DFT results

r²SCAN-D4/SMD//B3LYP-D4 with no outer waters run on aqueous conversion of [RuO(HO2)2(O2)(H2O)] (trigonal bipyramidal, triplet, ligand bound by 3 O, protonated at O ×2) to [RuO(HO2)2(O2)(H2O)2] (octahedral, triplet, ligand bound by 3 O, protonated at O ×2), balanced by liquid water; ligand, in any protonation state: peroxide (remark: not checked against measurements; a ligand is largely a radical, so the oxidation state is only formal) finished: standard Gibbs free energy change at 25 °C = 5.7 kJ mol⁻¹
r²SCAN run on low-density a-InGaZnO4 (ρ = 5.53 g/cm³), In atom (neighbours O at 2.07, 2.10, 2.13, 2.21 and 2.23 Å; nearest metal Ga at 3.09 Å), defect-free, melt-quenched sample 4 (remark: not checked against measurements; a learned potential made the glass) finished: In 1s XPS binding energy shift (initial-state approximation) referenced to the mean of all In sites in the defect-free film = -0.10 eV
PBEsol run on polar orthorhombic (Pca21) ZrO2 with Bi on 12.5% of the cation sites and compensating vacancies on 3.12% of the O sites, stress-free, one quasi-random Zr28Bi4O62 cell finished: ⟨ε^S⟩, static relative permittivity = 29.8, static dielectric constant along the long a axis at fixed strain = 25.0, strain-clamped static dielectric constant εbb = 30.8, polar-axis (c) static dielectric constant, strain-clamped = 33.7
r²SCAN+rVV10 run on clean Cu(111) surface, reaction [C2H3O2]* + Ru(dmbd)(CO)3 → [C2H3O2]Ru(dmbd)(CO)2* + CO (Ru(dmbd)(CO)3 = tricarbonyl(2,3-dimethylbutadiene)ruthenium) at a full inhibitor layer of acetic acid (bound by AcOH → C2H3O2* + ½ H2; 6.7 per nm²), less one molecule per cell,, simulation cell cross-section 1.48 nm² (remark: an unconfirmed saddle) finished: dTS(Ru–O), reacting atoms = 2.65 Å, dTS(Ru–C), reacting atoms = 2.46 Å